{"formula": "Bi5Au6", "sg": "Cmmm", "xc": "DFT (r2SCAN)", "electronic density of states at the Fermi level N(EF) [per eV per atom]": 0.40}
{"formula": "Ru3VNb2", "sg": "P4/mmm", "xc": "DFT (r2SCAN)", "electronic density of states at the Fermi level N(EF) [per eV per atom]": 0.96}
{"formula": "HfGa2-type Al2Ti", "xc": "DFT (r2SCAN)", "electronic density of states at the Fermi level N(EF) [per eV per atom]": 0.33}
{"formula": "Zn4CuPt2", "sg": "P21/c", "xc": "DFT (r2SCAN)", "electronic density of states at the Fermi level N(EF) [per eV per atom]": 0.25}
{"formula": "IrRhCoNb", "sg": "Pmmm", "xc": "DFT (r2SCAN)", "electronic density of states at the Fermi level N(EF) [per eV per atom]": 0.52}
{"formula": "Al2TaSc", "sg": "Pmmm", "xc": "DFT (r2SCAN)", "electronic density of states at the Fermi level N(EF) [per eV per atom]": 0.51}
{"formula": "TiSc4N4", "sg": "I4/m", "xc": "DFT (r2SCAN)", "electronic density of states at the Fermi level N(EF) [per eV per atom]": 0.34}
{"formula": "Fe2Ga9", "sg": "P21/c", "xc": "DFT (r2SCAN)", "electronic density of states at the Fermi level N(EF) [per eV per atom]": 0.29}
{"formula": "Pd2AsO6", "sg": "P42/mnm", "xc": "DFT (r2SCAN)", "electronic density of states at the Fermi level N(EF) [per eV per atom]": 0.18}
{"formula": "PdRhScSb", "sg": "F-43m", "xc": "DFT (r2SCAN)", "electronic density of states at the Fermi level N(EF) [per eV per atom]": 0.51}
{"formula": "GaY4N3", "sg": "P63/mmc", "xc": "DFT (r2SCAN)", "electronic density of states at the Fermi level N(EF) [per eV per atom]": 0.22}
{"formula": "SnRhBa4", "sg": "C2/c", "xc": "DFT (r2SCAN)", "electronic density of states at the Fermi level N(EF) [per eV per atom]": 0.37}
{"formula": "In5Ba", "sg": "Cmmm", "xc": "DFT (r2SCAN)", "electronic density of states at the Fermi level N(EF) [per eV per atom]": 0.41}
{"formula": "Zn2Ca2I", "sg": "P63/mmc", "xc": "r2SCAN+rVV10", "electronic density of states at the Fermi level N(EF) [per eV per atom]": 0.45}
{"formula": "PtRh2Ba8", "sg": "C2/m", "xc": "r2SCAN+rVV10", "electronic density of states at the Fermi level N(EF) [per eV per atom]": 0.68}
{"formula": "Pd14AgAl", "sg": "Amm2", "xc": "DFT (r2SCAN)", "electronic density of states at the Fermi level N(EF) [per eV per atom]": 1.10}
{"formula": "CoFe3V", "sg": "P21/m", "xc": "DFT (r2SCAN)", "electronic density of states at the Fermi level N(EF) [per eV per atom]": 0.48}
{"formula": "Cu5Au4", "sg": "I4/mmm", "xc": "DFT (r2SCAN)", "electronic density of states at the Fermi level N(EF) [per eV per atom]": 0.26}
{"formula": "Sc3NiAl3Ge2", "sg": "P-62m", "xc": "DFT (r2SCAN)", "electronic density of states at the Fermi level N(EF) [per eV per atom]": 0.44}
{"formula": "La2Pd3Zn4Ga", "sg": "P-4m2", "xc": "DFT (r2SCAN)", "electronic density of states at the Fermi level N(EF) [per eV per atom]": 0.53}
{"formula": "ordered NiPtGe0.5Si0.5", "sg": "P4mm", "xc": "DFT (r2SCAN)", "electronic density of states at the Fermi level N(EF) [per eV per atom]": 0.11}
{"formula": "Nb4CAs2", "sg": "Pbam", "xc": "DFT (r2SCAN)", "electronic density of states at the Fermi level N(EF) [per eV per atom]": 0.42}
{"formula": "Ag6SbF12", "sg": "R-3", "xc": "DFT (r2SCAN)", "electronic density of states at the Fermi level N(EF) [per eV per atom]": 0.35}
{"formula": "ReWTi", "sg": "Cmcm", "xc": "DFT (r2SCAN)", "electronic density of states at the Fermi level N(EF) [per eV per atom]": 0.39}